{"formula": "AlN", "case": "chlorine-on-nitrogen substitution (ClN), charge -1, spin 1/2, about Cs symmetry, nucleus: Cl with 4 Al at 2.10 to 2.36 Å, part of the defect, 2.31 Å from the atom with the most spin", "xc": "HSE06", "remark": "the isotropic part lacks core polarization; in a test radical the isotropic part was over 25% off the all-electron value", "smallest-magnitude principal value of the ³⁵Cl hyperfine tensor [MHz]": -1.77, "chlorine-35 hyperfine interaction principal value of second-largest magnitude [MHz]": -12.4, "largest-magnitude principal component of A(³⁵Cl) [MHz]": 12.6}